First-principles data

At the r2SCAN meta-GGA level, ScCuOS (space group P4/nmm) shows a Debye temperature derived from elastic moduli of 346.6 K. At the GGA-PBEsol level, Sn2NiF6 (space group P-3, no. 147) shows a Debye temperature derived from elastic moduli of 239.5 K. At the GGA-PBEsol level, WMoAl2 (space group P4mm, no. 99) shows a Debye temperature derived from elastic moduli of 465.3 K. According to GGA-PBEsol, Ta10W (space group C2/m, no. 12) has a Debye temperature derived from elastic moduli of 263.1 K. According to GGA-PBEsol, Pd3AuIn (space group Cmcm) has a Debye temperature derived from elastic moduli of 237.1 K. At the MACE-MPA-0 (machine-learned potential) level, Zr2Au2AlGa (space group P-4m2, no. 115) shows a Debye temperature derived from elastic moduli of 256.6 K. According to GGA-PBEsol, tristrontium aluminate (space group I4/mmm, no. 139) has a Debye temperature derived from elastic moduli of 550.2 K. According to PET-MAD-S 1.6 (machine-learned potential), AgZn2GaTe4 (space group Pm, no. 6) has a Debye temperature derived from elastic moduli of 186.2 K.